Within r2SCAN, Ag4Ti5 in P4/nmm, #129 is found to have a magnetization M of 0.00 Bohr magnetons per atom.
Sr2BN2Cl in Pnma, #62 was studied in r2SCAN, where its magnetization M equals 0.00 Bohr magnetons per atom.
NaTh2N3 in P63/mmc was studied in r2SCAN, where its magnetization M equals 0.00 Bohr magnetons per atom.
Hf4CuS8 in P3m1, #156 was studied in r2SCAN, where its magnetization M equals 0.00 Bohr magnetons per atom.
Ag13RhBa14Sb13H in P-6, #174 was studied in HSEsol, where its magnetization M equals 0.00 Bohr magnetons per atom.
TiTaWGa in P4/nmm was studied in r2SCAN, where its magnetization M equals 0.00 Bohr magnetons per atom.
Within PBEsol, Ti2HfSbN2 in P6_3/mmc, #194 is found to have a magnetization M of 0.00 Bohr magnetons per atom.
Within HSE06+D3, K2SeS4 in P212121 is found to have a magnetization M of 0.00 Bohr magnetons per atom.
VZrGe in I4/mmm, #139 was studied in r2SCAN, where its magnetization M equals 0.00 Bohr magnetons per atom.
Cu2ZnSnS4 in I-4 was studied in r2SCAN, where its magnetization M equals 0.00 Bohr magnetons per atom.
Pb3Cd2S3F4 in C2 was studied in r2SCAN, where its magnetization M equals 0.00 Bohr magnetons per atom.
ZnCd2MgTe4 in I-4, #82 was studied in r2SCAN+rVV10, where its magnetization M equals 0.00 Bohr magnetons per atom.
Within HSEsol, Cs2Te (caesium telluride) in Pnma, #62 is found to have a magnetization M of 0.00 Bohr magnetons per atom.
V2O5 in P4/n was studied in r2SCAN+U+rVV10, where its magnetization M equals 0.00 Bohr magnetons per atom.
Ca8Pa7TeF48 in Fm-3m was studied in PBEsol (remark: the magnetic order is undecided), where its magnetization M equals 0.11 Bohr magnetons per atom.
Within r2SCAN+rVV10, Zr6CsSi6Te4Se2I in Cmcm, #63 is found to have a magnetization M of 0.00 Bohr magnetons per atom.
Within r2SCAN, ZnBaGe in P6_3/mmc, #194 is found to have a magnetization M of 0.00 Bohr magnetons per atom.
LuScSeS in R3m was studied in r2SCAN, where its magnetization M equals 0.00 Bohr magnetons per atom.
Hf4Sc10CsTe24 in C2/m, #12 was studied in PBEsol, where its magnetization M equals 0.00 Bohr magnetons per atom.
Within r2SCAN, YCaSiO3N in Pnma, #62 is found to have a magnetization M of 0.00 Bohr magnetons per atom.
Within r2SCAN, TaO5As in Pca2_1, #29 is found to have a magnetization M of 0.00 Bohr magnetons per atom.
Ti4Sb7Se17 in P-1, #2 was studied in r2SCAN+D4, where its magnetization M equals 0.00 Bohr magnetons per atom.
Zr7Se2S12 in P-3, #147 was studied in r2SCAN+rVV10, where its magnetization M equals 0.00 Bohr magnetons per atom.
SrPbS2 in I41/amd was studied in r2SCAN+rVV10, where its magnetization M equals 0.00 Bohr magnetons per atom.